compound, space group, system, method, remark, quadrupole coupling eQVzz/h of ⁶⁹Ga [MHz], net spin on the atom (in its Voronoi cell) [electrons]
wurtzite GaN, P63mc, "Mg on Ga's site, charge 0, spin 1/2, about C1 symmetry, nucleus: Ga with 4 N at 1.91 to 1.96 Å, 1.91 Å from the atom with the most spin, mean of 2 alike, the lower in isotropic coupling's size of 2 such", PBEsol on HSE06 geometries, may not be the lowest state of this charge; the cell is far too small for this state; not a gapped ground state in this method, -11.1, 0.000